We ran MACE-MPA-0+D3(BJ) (machine-learned potential) on monoclinic Sb2SSeTe (P2_1/m) and found that its G_VRH is 11.19 GPa, its aggregate Young's modulus Y (VRH) is 29.34 GPa and its isotropic Poisson ratio (VRH) is 0.311.

We ran SevenNet-0 (machine-learned potential) on trigonal Pb2HgSSe2 (P3m1) and found that its G_VRH is 3.74 GPa, its aggregate Young's modulus Y (VRH) is 10.74 GPa, its elastic stiffness constant C11 is 32.33 GPa, its elastic stiffness constant C12 is 22.16 GPa, its elastic stiffness constant C13 is 24.37 GPa and its elastic stiffness constant C33 is 44.86 GPa.

We ran HSE06 on tetragonal MgNbNi2 (P4/mmm) and found that its G_VRH is 59.76 GPa, its aggregate Young's modulus Y (VRH) is 156.3 GPa, its elastic stiffness constant C11 is 198.0 GPa, its elastic stiffness constant C12 is 108.1 GPa, its elastic stiffness constant C13 is 101.4 GPa and its elastic stiffness constant C33 is 200.1 GPa.

We ran PET-MAD-S 1.6 (machine-learned potential) on tetragonal BeZn4Se5 (I-4m2) and found that its G_VRH is 33.51 GPa, its aggregate Young's modulus Y (VRH) is 85.45 GPa, its elastic stiffness constant C11 is 114.2 GPa, its elastic stiffness constant C12 is 25.20 GPa, its elastic stiffness constant C13 is 49.31 GPa and its elastic stiffness constant C33 is 93.44 GPa.

We ran SevenNet-l3i5 (machine-learned potential) on cubic ScIrCo4 (F-43m) and found that its G_VRH is 71.82 GPa, its aggregate Young's modulus Y (VRH) is 188.3 GPa, its elastic stiffness constant C11 is 262.9 GPa, its elastic stiffness constant C12 is 117.3 GPa, its elastic stiffness constant C44 is 71.20 GPa and its isotropic Poisson ratio (VRH) is 0.311.

We ran PBEsol on orthorhombic BeZnS2 (Pmn2_1) and found that its G_VRH is 47.17 GPa, its aggregate Young's modulus Y (VRH) is 119.7 GPa, its isotropic Poisson ratio (VRH) is 0.269, its polycrystalline longitudinal elastic wave velocity vl is 6.552 km/s and its isotropic aggregate VS is 3.682 km/s.

We ran HSE06 on tetragonal Sc2FeCuCo4C2 (I4/mmm) and found that its G_VRH is 100.7 GPa, its aggregate Young's modulus Y (VRH) is 262.3 GPa, its isotropic Poisson ratio (VRH) is 0.303, its polycrystalline longitudinal elastic wave velocity vl is 7.063 km/s, its isotropic aggregate VS is 3.756 km/s and its Debye temperature derived from elastic moduli is 563.3 K.

We ran PET-OMAD-S (machine-learned potential) on tetragonal Mg3BN3 (P4/mmm) and found that its G_VRH is 61.58 GPa, its aggregate Young's modulus Y (VRH) is 157.9 GPa, its elastic stiffness constant C11 is 261.5 GPa, its elastic stiffness constant C12 is 33.25 GPa, its elastic stiffness constant C13 is 58.98 GPa and its elastic stiffness constant C33 is 263.9 GPa.

When cubic MgRhPtAl (F-43m) is calculated with PET-OMat-S (machine-learned potential), the G_VRH is 52.57 GPa, the aggregate Young's modulus Y (VRH) is 141.7 GPa, the elastic stiffness constant C11 is 186.7 GPa, the elastic stiffness constant C12 is 138.5 GPa, the elastic stiffness constant C44 is 88.00 GPa and the isotropic Poisson ratio (VRH) is 0.347.

When tetragonal Lu2CrO6 (I-42m) is calculated with PET-MAD-S 1.6 (machine-learned potential), the G_VRH is 41.51 GPa, the aggregate Young's modulus Y (VRH) is 113.0 GPa, the elastic stiffness constant C11 is 183.6 GPa, the elastic stiffness constant C12 is 116.3 GPa, the elastic stiffness constant C13 is 100.8 GPa and the elastic stiffness constant C33 is 221.8 GPa.

When cubic MnGe4 (Im-3m) is calculated with PET-OMat-S (machine-learned potential), the G_VRH is 39.82 GPa, the aggregate Young's modulus Y (VRH) is 92.90 GPa, the elastic stiffness constant C11 is 101.0 GPa, the elastic stiffness constant C12 is 19.14 GPa, the elastic stiffness constant C44 is 39.08 GPa and the maximum zone-centre phonon frequency ω_max of the modelled cell is 291.1 cm-1.

We ran PBEsol on rhombohedral Sn2Si3Ge5 (R3m) and found that its G_VRH is 39.68 GPa, its aggregate Young's modulus Y (VRH) is 98.90 GPa, its elastic stiffness constant C11 is 118.8 GPa, its elastic stiffness constant C12 is 40.50 GPa, its elastic stiffness constant C13 is 32.04 GPa and its elastic stiffness constant C33 is 138.2 GPa.